At the ωB97X-D3(BJ) level, the product complex of the gas-phase ligand exchange Ta(CH3)2F3 + Al(CH3)3 → Ta(CH3)3F2 + Al(CH3)2F (singlet) shows a Ta–F separation for the bond that undergoes scission in the reaction of 2.27 Å, a MBO of the Ta–F bond that breaks in the reaction of 0.28, an Al–C separation for the bond that undergoes scission in the reaction of 3.69 Å, a MBO of the Al–C bond that breaks in the reaction of 0.00, a r_Ta–C (bond formed during the reaction) of 2.14 Å and a Ta-C MBO (bond formed on reaction) of 1.12.